{"compound": "amorphous SiO₂ with a surface OH density of 4.1 nm⁻²", "system": "band of the antisymmetric C-H stretch of CH3 bonded to Si (4 modes per cell) at the reacting site after the step O-H* + SiMe3(NMe2) → O-SiMe2(NMe2)* + CH4, lateral cell size 1.5 nm²", "method": "r2SCAN+rVV10", "remark": "such values missed their lab check in r2SCAN+rVV10; one small patch, and a learned potential made the glass; noisy force constants; the product may have lower forms", "intensity-weighted mean harmonic frequency [cm⁻¹]": 3111, "fundamental frequency in the Morse oscillator model [cm⁻¹]": 2984, "harmonic wavenumber after deuteration (H → D) [cm⁻¹]": 2301}
{"compound": "aqueous conversion of [WO2(C2H4NO2)(OH)(H2O)] (distorted octahedral, singlet, ligand bound by 1 amine N and 1 carboxyl O) to [WO2(C2H5NO2)(OH)2] (trigonal bipyramidal, singlet, ligand bound by 1 carboxyl O, protonated at amine N)", "system": "balanced by liquid water; ligand, in any protonation state: glycinate", "method": "r2SCAN-D4/SMD//B3LYP-D4 with no outer waters", "remark": "not checked against measurements", "standard free energy change ΔG° at 25 °C [kJ mol⁻¹]": -8.3}
{"compound": "SiH₄ adsorbed on bare Ti-terminated TiN(111)", "system": "coverage 1.08 per nm², reacted: split into SiH2 (on Ti) and 2 × H (on Ti), 2 Si-H bonds opened", "method": "r2SCAN+rVV10", "remark": "this method missed its lab check; the slab's magnetism is unchecked; the slab's magnetism is probably much exaggerated", "E_ads for reactive adsorption from the gas phase (negative if exothermic) [eV]": -4.63}
{"compound": "ScRhGe", "space_group": "Pnma", "system": "r2SCAN structure, axes b < a < c", "method": "PBEsol", "ballistic conductance per unit area across the (111) plane [×10¹⁵ S/m²]": 0.310}
{"compound": "L11 PtCu", "space_group": "R-3m", "system": "r2SCAN structure", "method": "r2SCAN+SOC", "ρλ along the a axis at constant λ [×10⁻¹⁶ Ω m²]": 7.15, "resistivity–mean free path product for transport along c, constant-λ approximation [×10⁻¹⁶ Ω m²]": 17.4, "ρ0λ from the directionally averaged conductivity in the constant-mean-free-path approximation [×10⁻¹⁶ Ω m²]": 8.91}
{"compound": "gas-phase ligand exchange via proton transfer TiF₄ + CH₃CH(CH₃)OH → Ti(CH₃CH(CH₃)O)F₃ + HF", "method": "PBE0-D3(BJ)//ωB97X-D3(BJ)", "remark": "the same calculation in ωB97M-V missed its lab check on activation energies; the saddle lies below the separated products", "ΔH‡ (298 K, singlet path, vs. separated reactants) [kJ mol⁻¹]": 10.0}
{"compound": "interstitial chlorine in low-density amorphous InGaZnO₄ (5.53 g/cm³)", "system": "charge -1, as a chloride ion, with Cl bonded to Zn at 2.28 Å, Zn at 2.63 Å", "method": "r2SCAN", "remark": "a learned potential made the glass", "highest harmonic frequency from a partial Hessian of the defect atoms only [cm⁻¹]": 262, "AIM charge q(Cl) of that atom [e]": -0.66}
{"compound": "sandwich of non-crystalline SiO₂ between molybdenum (110) slabs enriched in oxygen by 1.8 atoms per nm²", "system": "Mo atom (bonded to 2 O at 2.18 to 2.38 Å and 9 Mo at 2.59 to 3.23 Å; in the electrode's outer plane) in a stack", "method": "LAK ΔSCF on r2SCAN geometries", "remark": "atoms' shifts narrowly missed their lab check; one small model of the interface; the stack has a lower, rebuilt form", "Mo 3d5/2 BE (vs. EF, calibrated to one measured line) [eV]": 228.40, "ΔBE (Mo 3d, vs. electrode-interior mean) [eV]": 0.28}
{"compound": "AlN, layered hexagonal, buckling suppressed by constraint, cation-site dopants Ca (12.5%) and Hf (12.5%)", "system": "unstressed, disorder represented by a single Al₃₆Ca₆Hf₆N₄₈ quasirandom cell", "method": "PBEsol", "remark": "not checked against measurements", "unit-cell parameter a [angstrom]": 3.435, "c-axis lattice constant [angstrom]": 4.339}
{"compound": "GeIrSc", "space_group": "Pnma", "system": "at the r2SCAN equilibrium geometry, lattice constants ordered b < a < c", "method": "HSE06 + Boltzmann transport with a constant mean free path", "remark": "the same calculation in r2SCAN missed its lab check; its Fermi surface is small, so slight doping could change this greatly; the mean Hall coefficient's sign depends on the scattering that is assumed", "ordinary RH at 295 K (H ∥ a, low-field limit, negative if electron-like) [×10⁻¹⁰ m³/C]": 50.1, "ordinary low-field Hall coefficient RH for B ∥ b at 295 K (negative for electrons) [×10⁻¹⁰ m³/C]": 44.3, "low-field ordinary RH (295 K, H ∥ c) [×10⁻¹⁰ m³/C]": -72.4, "ordinary ⟨RH⟩ (295 K, B → 0, orientation average) [×10⁻¹⁰ m³/C]": 7.31}
{"compound": "antipolar orthorhombic (Pbca) Hf₀.₅Zr₀.₅O₂ doped with 6.25 cat.% Gd, charge-compensated by oxygen vacancies on 1.56% of the O sites", "system": "Hf₁₅Zr₁₅Gd₂O₆₃ SQS supercell, one configuration, matched to the polar phase's (001) plane at +1% biaxial strain, own lowest-energy orientation", "method": "HSE06 on r2SCAN+rVV10 geometries", "remark": "not checked against measurements; 4f levels left out", "calculated Eg (counting any defect levels) [eV]": 5.1}
{"compound": "initially bare Ge(100), with buckled dimers (p(2×2)), after adsorbing 7.8 H per nm²", "system": "removal of one surface atom as GeH4(g), 1.28 nm² cell", "method": "rev-vdW-DF2//r2SCAN+rVV10", "remark": "not checked against measurements; a rebuilt layer, which a real surface needn't reach; an upper bound", "minimum removal energy over the sites sampled, any ligands coming from the surface [eV]": 2.89}
{"compound": "bare Si(100), with buckled dimers (p(2×2))", "system": "C atom (bonded to H and 2 C; one of 3 alike) of intact adsorbed pyridine, coverage 0.85 per nm²", "method": "r2SCAN ΔSCF on r2SCAN+rVV10 geometries", "remark": "not checked against measurements; less sure, as electrons probably drifted into a level that the hole pulls down", "core-level C 1s binding-energy shift (relative to C bonded to H and 2 C in gaseous pyridine, 1.39 and 1.39 Å from its heavy neighbours) [eV]": -0.20, "final-state (screening) part of the C 1s shift (relative to C bonded to H and 2 C in gaseous pyridine, 1.39 and 1.39 Å from its heavy neighbours) [eV]": -2.14}
{"compound": "amorphous HfO₂/amorphous SiO₂ heterostructure", "system": "O atom (bonded to 1 Si at 1.61 Å and 1 Ti at 1.88 Å with an angle of 140°; bonded to the added Ti; 0.2 Å into the amorphous SiO2 from the interface) at Ti on Hf's site (charge -1; spin moment 1 μB; at the interface) in a stack", "method": "r2SCAN ΔSCF on HSE06 geometries", "remark": "atoms' shifts narrowly missed their lab check; one small model of the interface; the mean of any spin-split line; includes a wider rearrangement of the stack", "defect-induced shift in the O 1s binding energy of the same atom [eV]": -0.45}
{"compound": "ZrO₂ in space group Pca2₁ (No. 29)", "system": "(011) thin film under -2% epitaxial strain, equal biaxial, single-domain, Cartesian 1 along the longest lattice vector, 3 along +P with fluorite as the zero of polarization", "method": "r2SCAN+rVV10", "remark": "not checked against measurements", "d33,f along the film normal [pm/V]": -1.43}
{"compound": "(0001)-oriented β-Si₃N₄ covered by NH₂ and NH species at respective areal densities of 6.0 and 6.0 per nm²", "system": "etch step (*N)HfF3 + H2O(g) → *NH + HfF3(OH)(g) (H2O breaking the last Hf-N back bond; once the site has reacted with 2 HF; Hf in place of the reacting Si atom; the site also has a dative bond to *NH2), periodic slab with a lateral area of 1.50 nm²", "method": "r2SCAN+rVV10", "remark": "this method missed its lab check on barriers", "Ea (from the adsorbed state) [eV]": 0.64, "TS energy relative to isolated reactants [eV]": 0.06, "transition-state energy relative to the adsorbed products [eV]": 1.01, "overall reaction barrier, taken as the greatest climb from any state to a later one on the energy profile including desorption [eV]": 1.98}